DFT results

monoclinic TaZr5Sb2 (C2/c), neutral tantalum on the zirconium site (Ta_Zr) (6-fold site), 32-atom cell, μi = μi(pure element) by hybrid DFT (HSE06) (remark: doubtful: it includes the strain energy of another functional's geometry) -> defect formation energy 1.01 eV
Pt6AuGa (P4/mmm), Li substituting for Au, 1 in 4 by DFT-PBEsol -> substitution energy -1.64 eV
hexagonal AlNi2Ti (P63/mmc), neutral titanium vacancy (V_Ti), supercell of 32 atoms by DFT-PBEsol -> density of states within about 0.4 eV of the Fermi level 0.733 states/eV per atom
orthorhombic Ti2CaN3 (Immm) by mBEEF (remark: doubtful: it includes the strain energy of another functional's geometry) -> energy of formation -1.63 eV per atom
monoclinic ordered In1.25Ga0.25Al0.5NP (Pm) by DFT-PBEsol -> volume 18.2 Å³ per atom
cubic Zn4MoZr (F-43m), manganese incorporated on the molybdenum sublattice (Mn_Mo), 1 of 4 replaced by DFT-PBEsol (remark: doubtful) -> net spin moment of the cell 2.345 μB
tetragonal InAuMg2 (P4/mmm), copper incorporated on the magnesium sublattice (Cu_Mg), 1 of 16 replaced by optB88-vdW (remark: doubtful: it includes the strain energy of another functional's geometry) -> substitution energy 0.94 eV
trigonal Al6OsReU4 (P-3m1) by DFT-PBEsol -> density of states within about 0.4 eV of the Fermi level 1.622 states/eV per atom, spin polarisation near the Fermi level 40.97 %, largest spin moment on one atom 1.814 μB
hexagonal AuBaGe (11-20) (P-6m2), 4.4-Å-thick slab by DFT (r2SCAN) -> mean distance to the nearest neighbour 2.752 Å, distance between the film's outermost nuclei 2.790 Å, shortest distance between two atoms 2.472 Å
rhombohedral ZnAgPdBa (11-20) (R3m), 11.2-Å-thick slab by hybrid DFT (HSE06) -> work function 2.97 eV
TiNiGe2 (P4/nmm), (100) surface, 3.7 Å film by hybrid DFT (HSE06) (remark: doubtful: it includes the strain energy of another functional's geometry) -> surface energy 1.26 J/m²
hexagonal Mg9Si5 (P63/m), aluminum incorporated on the silicon sublattice (Al_Si) (site 2 of 3), 1 of 10 replaced by optPBE-vdW -> substitution energy 0.54 eV
rhombohedral Ca2NH (11-20) (R-3m), 14.1-Å-thick slab by hybrid DFT (HSE06) -> ionization potential 3.32 eV
tetragonal Ag2KPSe4 (100) (I-42m), 6.8-Å-thick slab by r²SCAN+rVV10 -> ionization potential 4.98 eV
cubic ordered Mg0.25Cd0.75Se (P-43m) by hybrid DFT (HSE06) -> calculated widest gap near the Fermi level 1.996 eV, calculated gap between filled and empty levels 1.996 eV
triclinic ordered Sn0.5Ge0.4375Si0.0625 (P1), lead incorporated on the tin sublattice (Pb_Sn) (site 3 of 8), 1 of 16 replaced by DFT (LDA) -> density of states within about 0.4 eV of the Fermi level 0.106 states/eV per atom
orthorhombic PtMoTi3 (110) (Cmcm), 8.5-Å-thick slab by r²SCAN+rVV10+SOC -> calculated band gap 0.00 eV
orthorhombic AgAu2 (100) (Cmcm), 4.1-Å-thick slab by WC -> work function 4.91 eV
IrRh5Co8 (C2) by DFT-PBEsol -> density 11.72 g/cm³, mean distance to the nearest neighbour 2.475 Å, lattice constant a 4.411 Å, lattice constant b 18.02 Å, lattice constant c 4.411 Å, β of the conventional cell 107.9 °
hexagonal CuHf6Te2 (P-62m) by vdW-DF3-opt1 -> density of states within about 0.2 eV of the Fermi level 0.463 states/eV per atom
tetragonal Ta2HfGe2 (100) (P4/mbm), 6.9-Å-thick slab by DFT-PBEsol -> work function 4.46 eV
Ca2MnBr6 (C2/m), sheet, 1 layer by optPBE-vdW -> mean electron mass 1.67 electron masses
rhombohedral FeRb2Se2O6 (R-3m) by DFT (r2SCAN) -> lattice constant a 5.626 Å, lattice constant c 19.30 Å
rhombohedral ScLuO2 (11-20) (R-3m), 5.2-Å-thick slab by sX-LDA -> calculated band gap 0.00 eV